{"compound": "2H-silicon carbide", "system": "under uniaxial strain of -2.25% in the [11-20] direction, other dimensions fixed", "method": "GLLB-SC", "hole effective mass (harmonic mean over directions) [m₀]": 0.699, "expt.": "unstrained SiC (phase not stated): hole mass = 1 m_e"}
{"compound": "zinc-blende GaN", "space_group": "F-43m", "method": "HSE06", "calculated band gap [eV]": 2.60, "expt.": "band gap = 3.3 eV (zincblende, 0 K, direct)"}
{"compound": "yttrium scandate (YScO3)", "space_group": "P63/mmc, #194", "method": "r2SCAN", "Voigt–Reuss–Hill shear modulus [GPa]": 75.31, "aggregate Young's modulus Y (VRH) [GPa]": 196.0, "total energy with respect to the R-3 structure [meV per atom]": -20.61, "ν_VRH": 0.301, "longitudinal sound speed in the polycrystalline material [km s⁻¹]": 7.711}
{"compound": "Pt3PdSi4", "space_group": "Pm, #6", "system": "(001) plane strained biaxially by -0.8%", "method": "PET-OMat-S (machine-learned potential)", "volume [Å³ per atom]": 15.1}
{"compound": "Al5PAs4", "space_group": "R3m, #160", "method": "r2SCAN", "volume [Å³ per atom]": 22.4}
{"compound": "cubic strontium disilicide", "system": "(111) plane strained biaxially by -3%", "method": "PET-OMat-S (machine-learned potential)", "E(ε) − E(0) [meV per atom]": 17.54, "direction-averaged in-plane stress σip (positive for tension) [GPa]": -4.031}
{"compound": "LaLu2ScO6", "space_group": "P3m1, #156", "method": "LDA (VWN)", "calculated minimum direct band gap [eV]": 3.611}
{"compound": "Hg4STe3", "space_group": "P-4m2, #115", "method": "PBE", "volume [Å³ per atom]": 34.2}